First-principles data

HSE03 gives BiSbTe3 (R3m) (+4.5% shear strain between [11-20] and [1-100]) (remark: doubtful: it includes the strain energy of another functional's geometry) a strain energy of 6.777 meV/atom.

PET-OMat-S (machine-learned potential) gives GeSiTi₂ (Pmmm) (+3% (001) biaxial strain, out-of-plane dimension fixed) a strain energy of 27.92 meV/atom and a mean in-plane stress σ∥ (positive = tensile) of 8.946 GPa.

SevenNet-0 (machine-learned potential) predicts that the hafnium tungsten oxide HfWO₄ (Pc) (shear strain of +2.4% between the [001] and [010] directions) has a strain energy of 0.659 meV/atom and a τ_shear of 0.885 GPa.

MACE-MPA-0 (machine-learned potential) predicts that BrCo₂P (P6̄m2) ((0001) biaxial strain, ε = -1%) has a strain energy of 1.225 meV/atom and a mean in-plane stress σ∥ (positive = tensile) of -1.281 GPa.

PBEsol gives Zn3S2Se (P3m1) (-1% biaxial strain in the (0001) plane) a strain energy of 2.251 meV/atom and a mean in-plane stress σ∥ (positive = tensile) of -1.529 GPa.

PET-MAD-S 1.6 (machine-learned potential) predicts that CGePb₂ (Cm) ((100) biaxial strain, ε = -3%) has a strain energy of 11.40 meV/atom and a mean in-plane stress σ∥ (positive = tensile) of -2.558 GPa.

PBEsol gives ferroelectric sodium nitrite (+1.6% strain along [001], no Poisson relaxation) a strain energy of 0.303 meV/atom and a uniaxial normal stress (compression negative) of 0.950 GPa.

PBE predicts that BST50 (I4mm) (shear strain of +3% between the [001] and [100] directions) (remark: doubtful: the reference from which the result counts may be unsound) has a strain energy of 1.790 meV/atom.

MACE-MPA-0 (machine-learned potential) gives tricobalt tetrasulfide (Fd3̄m) (+1.5% strain along [001], no Poisson relaxation) a strain energy of 2.016 meV/atom and a uniaxial normal stress (compression negative) of 2.962 GPa.

non-SCC DFTB (tight binding) predicts that β-tridymite silica (P6₃/mmc) (ε_[112̄0] = +2.4%, uniaxial) has a strain energy of 4.408 meV/atom and a uniaxial normal stress (compression negative) of 3.643 GPa.

PBEsol predicts that the tin silicide SnSi₅ (P2₁/m) (+2% (001) biaxial strain, out-of-plane dimension fixed) has a strain energy of 10.53 meV/atom and a mean in-plane stress σ∥ (positive = tensile) of 3.698 GPa.

MACE-MPA-0 (machine-learned potential) predicts that K2MnPI (Ima2) (+1% biaxial strain in the (100) plane) (remark: not the ground state) has a strain energy of 0.775 meV/atom and a mean in-plane stress σ∥ (positive = tensile) of 0.359 GPa.

PET-OMAD-S (machine-learned potential) gives the magnesium zinc oxide MgZnO₂ (P3m1) (ε_[11̄00] = -0.5%, uniaxial) a strain energy of 0.107 meV/atom and a uniaxial normal stress (compression negative) of -0.574 GPa.

PBE predicts that MgHgZn2O4 (P3m1) (+6.75% shear strain between [0001] and [1-100]) has a strain energy of 4.082 meV/atom and a τ_shear of 1.580 GPa.

PBE gives rock salt silver chloride (Fm3̄m) (+1.6% strain along [001], no Poisson relaxation) a strain energy of 0.691 meV/atom and a uniaxial normal stress (compression negative) of 0.750 GPa.

MACE-MPA-0 (machine-learned potential) predicts that intermetallic Pt₂In₃Ga (P4̄m2) (ε_[100] = -1%, uniaxial) has a strain energy of 0.451 meV/atom and a uniaxial normal stress (compression negative) of -0.645 GPa.